With HSE06 ΔSCF on r²SCAN+rVV10 geometries, we obtain for a surface O atom (bonded to 2 H; accepting 2 H bonds from O, donating an H bond to F; 2.3 Å above the adsorbate-free surface's top heavy atom) beside reacted HF (split into F (on Mg) and H2O (with OH from the slab, with no bond to the surface)) on hydroxyl-covered MgO(111) bearing 13.1 bridge-bonded OH per nm² (surface coverage 1.09 nm⁻²) (remark: its lab check passed, but had no case like this; other products may be lower) a core-level O 1s binding energy (from the vacuum level of the adsorbate-free surface, calibrated to one measured line) of 536.91 eV and a core-level O 1s binding-energy shift (relative to the substrate's own line) of 4.83 eV.
With PBE0-D3(BJ)//ωB97X-D3(BJ), we obtain for the gas-phase dissociative ionization e⁻ + Mo(NtBu)2H → Mo(NtBu)2 + H⁺ + 2 e⁻ (remark: not checked against measurements; a ground state's spin is unsure) a thermochemical threshold energy at 0 K of 16.65 eV.